Calculated properties

We ran r²SCAN on La3CdAlS7 in P63, hexagonal (remark: signs depend on the cell's orientation) and found that its ions' part of the Pockels coefficient (r13) is -2.17 pm/V, its ions' part of the Pockels coefficient (r51) is -0.31 pm/V, its ions' part of the Pockels coefficient (r41) is -0.07 pm/V and its ions' part of the Pockels coefficient (r33) is -0.12 pm/V.